* CaTe₂Zn (P3̄1m): HSE06 (remark: doubtful: the cell and its end members may not have kept one structure) alloy formation enthalpy from the P63/mmc parent compounds CaTe and ZnTe 80.08 meV atom⁻¹